{"compound": "potassium fluoborate", "space_group": "Cmcm", "expt.": "KBF4 (Pnma): formation enthalpy = -1887 kJ/mol (single crystal, 298 K, reaction calorimetry)", "method": "r2SCAN0", "formation energy from the elements [eV per atom]": -3.33}
{"compound": "IOF3", "space_group": "Cm", "method": "r2SCAN+rVV10", "magnetization M [Bohr magnetons per atom]": 0.00}
{"compound": "Sc2O3", "space_group": "C2/c", "system": "no spin", "expt.": "Sc2O3 (Ia-3): formation enthalpy = -1918.8 kJ/mol (298 K)", "method": "DFT-PBE", "formation energy from the elements [eV per atom]": -3.45}
{"compound": "Li2BaMn2As3", "space_group": "Cmc21", "method": "DFT-r2SCAN", "formation energy from the elements [eV per atom]": -0.82}
{"compound": "SrNdFeO4", "space_group": "Cmcm", "method": "r2SCAN+U", "formation energy from the elements [eV per atom]": -2.86}
{"compound": "W2MnB2", "space_group": "P4/mbm", "method": "DFT-r2SCAN", "formation energy from the elements [eV per atom]": -0.43}
{"compound": "NaNpO2(CO3)", "space_group": "Pmn21", "method": "DFT-r2SCAN", "remark": "the magnetic order is undecided", "magnetization M [Bohr magnetons per atom]": 0.25}
{"compound": "trimanganese tetroxide", "space_group": "Cmcm", "expt.": "Mn3O4 (I41/amd): formation enthalpy = -1388.5 kJ/mol (298 K)", "method": "r2SCAN+U", "formation energy from the elements [eV per atom]": -1.98}
{"compound": "WPt", "space_group": "Pmma", "method": "DFT-r2SCAN", "crystallographic density Dx [g/cm3]": 20.63, "formation energy ΔEcp relative to the most competing phases [meV/atom]": 18, "cohesive energy Ec [eV per atom]": 7.07, "total DOS at the Fermi energy [per eV per atom]": 0.60}
{"compound": "In2SnS4", "space_group": "P3m1", "method": "DFT-r2SCAN", "formation energy from the elements [eV per atom]": -0.61}
{"compound": "CaBeVN3", "space_group": "P21/c", "method": "DFT-r2SCAN", "crystallographic density Dx [g/cm3]": 3.51, "formation energy ΔEcp relative to the most competing phases [meV/atom]": 16, "cohesive energy Ec [eV per atom]": 5.41}
{"compound": "Sr4Fe2O7", "space_group": "C2/m", "method": "r2SCAN+U", "crystallographic density Dx [g/cm3]": 5.12}
{"compound": "K5IO6", "space_group": "C2/m", "method": "DFT-r2SCAN", "cell volume per atom [Å^3/atom]": 17.2}
{"compound": "LaCu5Ge3", "space_group": "Cmcm", "method": "DFT-r2SCAN", "cell volume per atom [Å^3/atom]": 16.1}
{"compound": "ThNiCu", "space_group": "P63/mmc", "method": "DFT-r2SCAN", "magnetization M [Bohr magnetons per atom]": 0.00}
{"compound": "HgFe2O4", "space_group": "Fd-3m", "method": "r2SCAN+U", "site magnetic moment (max.) [μB]": 4.01, "magnetisation μ0M [T]": 0.00, "lowest energy among non-FM spin configurations, referenced to FM [meV per magnetic atom]": -29}